formula  space group  case  functional  strain energy [meV per atom]  direction-averaged in-plane stress σip (positive for tension) [GPa]
ordered Mg0.25Zn0.75O  P-4m2  (001) plane strained biaxially by +3%  PET-OMat-S (machine-learned potential)  7.258  3.023